DFT results

Within r2SCAN+rVV10, a neutral Se-on-Te antisite (site 1 of 2) in Nb2SSeTe2 in P3m1 (24-atom cell, from the pure elements) (remark: doubtful: it includes the strain energy of another functional's geometry) is found to have a defect formation energy of -0.87 eV.
Neutral antisite tungsten on the molybdenum sublattice (WMo) (site 4 of 4) in W5Mo7 in P2/m, no. 10 (Mo-rich environment, 24 atoms per supercell) was studied in r2SCAN+SOC (remark: doubtful: it includes the strain energy of another functional's geometry), where its defect formation energy equals 0.00 eV.
A neutral hydrogen interstitial defect (H_i) in Ca6RuO8 in I4/mmm, no. 139 (30-site supercell, all Δμ = 0 relative to the elemental phases) was studied in LDA (remark: doubtful: it includes the strain energy of another functional's geometry), where its defect formation energy equals 0.23 eV.
Within r2SCAN+D3(BJ)-ATM, a neutral missing aluminum atom (VAl) in SrAlNbO5 in C2/c, no. 15 (32-site supercell, all Δμ = 0 relative to the elemental phases) is found to have a defect formation energy of 12.71 eV.